At the vdW-DF level, D019 WIr3 (P63/mmc) shows a N(E) within ~0.4 eV of EF of 0.589 states/eV per atom.

At the HISS level, Zr6Ga2P (No. 189) shows a N(E) within ~0.4 eV of EF of 0.582 states/eV per atom.

According to DFT-PBEsol, the (010) surface of La2PdGe2 (C2/m) (8.8 Å film) has a surface energy of 1.28 J/m².

According to DFT-r2SCAN, the (110) face of YSc2Ir3 (No. 123) (6.8 Å thick film) has a calculated VBM–CBM gap of 0.00 eV.

At the optB88-vdW level, the (010) surface of LiO3 (Imm2) (7.5 Å film) shows a calculated VBM–CBM gap of 0.00 eV.

According to DFT-PBEsol, In2Al3P3S3 (No. 25) has a formation energy from the elements of -0.58 eV/atom.

According to DFT-PBEsol, the (001) face of MoNi3 (No. 59) (4.4 Å thick film) has a surface energy of 2.42 J/m².

According to PET-OMat-S (machine-learned potential), Sc2Ge2Se5 (No. 8) (remark: without LO-TO splitting) has a maximum zone-center phonon frequency (no LO-TO splitting) of 241 cm-1.

According to GFN1-xTB (tight binding), substitutional Rh on the Nb site (site 2 of 3) in 4H-niobium diselenide (1 of 12 replaced) has a N(E) within ~0.4 eV of EF of 0.905 states/eV per atom.

According to DFT-PBEsol, the (100) face of La3CoBi (No. 140) (7.4 Å thick film) (remark: doubtful) has a N(E) within ~0.2 eV of EF of 0.774 states/eV per atom.

According to rMGGAC, substitutional Zr on the W site (site 1 of 3) in W5Mo2C7 (No. 187) (x_Zr = 6.67%) has a N(E) within ~0.4 eV of EF of 0.208 states/eV per atom.

According to DFT-HSE06, substitutional Nb on the Ag site in L12 Ag3In (1 of 24 replaced) has a N(E) within ~0.4 eV of EF of 0.267 states/eV per atom.

According to r2SCAN+D3(BJ)-ATM, the (010) face of Cd2HgTe3 (No. 44) (20.7 Å thick film) has a calculated Eg^dir of 0.989 eV.

At the DFT-HSE06 level, the (101) face of Sc3Ru2Al (No. 123) (6.1 Å thick film) shows a calculated VBM–CBM gap of 0.00 eV.

At the r2SCAN+rVV10 level, a neutral Cd vacancy defect (site 2 of 5) in Cd5ZnS3Se3 (No. 8) (24 atoms per supercell) (remark: doubtful: the moment doesn't fit the electron count, so bands are partly filled on this k-mesh) shows a calculated largest eigenvalue gap in the neighborhood of the Fermi level of 1.178 eV and a calculated HOMO-LUMO gap of 0.000 eV.

At the DFT-r2SCAN level, the (100) face of Mg2Pd5Al (No. 55) (8.1 Å thick film) shows a surface energy of 1.63 J/m².

According to DFT-r2SCAN, a neutral Se vacancy defect (site 2 of 3) in Pb7Se6Te (No. 166) (42-atom supercell, referenced to the pure elements) has a formation energy of 2.60 eV.

According to DFT (LDA), the (100) face of ordered Si0.5Sn0.5 (No. 53) (d_slab = 4.2 Å, hydrogen termination) (remark: doubtful: it includes the strain energy of another functional's geometry) has a surface energy referenced to the bulk and molecular H2 of 0.083 J/m².

At the DFT-HSE06 level, substitutional Ge on the Ga site in ordered Ga0.2Al0.8P0.4As0.6 (No. 160) (1 of 4 replaced) shows a calculated largest eigenvalue gap in the neighborhood of the Fermi level of 1.456 eV and a calculated HOMO-LUMO gap of 0.000 eV.

According to OFR2, Co substituting for Ni in Ni2Si3 (P63/mmc) (1 in 12) (remark: doubtful: it includes the strain energy of another functional's geometry) has a substitution energy of -0.05 eV.

At the DFT-PBEsol level, the (10-10) face of MgIn2P2 (No. 194) (10.2 Å thick film) shows a work function of 4.87 eV.

At the DFT-r2SCAN level, the (001) face of Ca2MgO3 (No. 71) (14.6 Å thick film) shows an EA of 0.98 eV.

At the DFT-PBEsol level, Ni3Cu2Al (No. 164) shows a bulk modulus of 191 GPa.

At the WC level, LaScAl4 (F-43m) (remark: doubtful: it includes the strain energy of another functional's geometry) shows a formation energy from the elements of -0.44 eV/atom.